First-principles data

compound  space group  theory  remark  K0 [GPa]
ordered Hg0.4Zn0.6S  No. 160  PET-MAD-S 1.6 (machine-learned potential)  -  66
Cu2InMg4  No. 166  PBEsol  -  52
Ge3Si2Sr3Zn  No. 189  MACE-MPA-0 (machine-learned potential)  -  43
Al4As4InN  No. 44  PBEsol  -  79
Ge3HfO8  No. 10  r²SCAN  -  246
PdSn2  No. 225  PBEsol  -  93
Cs4AuCl3  Pm-3m  BEEF-vdW  -  10
CuFeI4  No. 82  MACE-MPA-0 (machine-learned potential)  not the ground state  5
MgNi4Sb  No. 216  PBEsol  -  151
AsCl3Mg3  No. 221  PET-OMAD-S (machine-learned potential)  -  55
CoSiTi  No. 129  SevenNet-l3i5 (machine-learned potential)  -  151
GeMgN2  No. 160  PET-MAD-S 1.6 (machine-learned potential)  -  136
La2PtTe  R-3m  rev-vdW-DF2  -  63
Ca3OsSc2  No. 123  PBEsol  -  43
CoHf2  No. 140  PET-OMat-S (machine-learned potential)  -  133
AgBaCaCd  No. 38  PBEsol  -  25